First-principles data

compound  system  functional  remark  result
uncovered (111) face of platinum  surface Pt atom (bonded to 9 Pt, and to C and 2 Co of the adsorbate; 0.2 Å above the adsorbate-free surface's top heavy atom) beside the adsorbed product of the step CCTBA → CO* + C11H10Co2O5* (CCTBA dissociates at its Co-C bond), adsorbed at a surface density of 0.94 × 10¹⁴ per cm²  r²SCAN ΔSCF on r²SCAN+rVV10 geometries  its lab check passed, but had no case like this; the program warned about the relaxation's electronic state; the product may have lower forms  core-level Pt 4f7/2 binding energy (from the Fermi level, calibrated to one measured line) 71.69 eV; core-level Pt 4f7/2 binding-energy shift (relative to the substrate's own line) 0.62 eV; initial-state part of the Pt 4f7/2 shift (relative to the substrate's own line) 0.32 eV; final-state (screening) part of the Pt 4f7/2 shift (relative to the substrate's own line) 0.30 eV
amorphous HfO$_2$ surface at a coverage of 6.7 OH per nm²  Si atom (bonded to 3 H and N) of intact adsorbed SiH3(NMe2), adsorbed at a surface density of 0.84 × 10¹⁴ per cm²  PBEsol ΔSCF on r²SCAN+rVV10 geometries  its lab check passed, but had no case like this; one small patch, and a learned potential made the glass  core-level Si 2p3/2 binding energy (from the vacuum level of the adsorbate-free surface, calibrated to one measured line) 105.82 eV
4H-SiC  Al–C complex (Al$_\text{Si}$–C$_\text{Si}$), 4H polytype, charge 0, spin 1/2, on the quasi-cubic site of Si and the quasi-cubic site of Si, about C1 symmetry, nucleus: C with 3 Si at 1.85 to 1.87 Å and 1 Al at 1.96 Å, 3.26 Å from the atom with the most spin  DD-PBE0 on HSE06 geometries  -  isotropic ¹³C hyperfine coupling a 7.79 MHz; axial ¹³C hyperfine coupling b (A∥ = a + 2b) 9.75 MHz; net spin on the atom (in its Voronoi cell) 0.090 electrons
amorphous phase of In-Ga-Zn-O with 2:3:1 cation stoichiometry  O atom (bonded to 2 In, 1 Ga and 1 Zn at 1.98 to 2.15 Å), defect-free, melt-quenched sample 7  r²SCAN with semicore states  such values missed their lab check; a learned potential made the glass  quadrupole coupling C_Q of ¹⁷O -1.79 MHz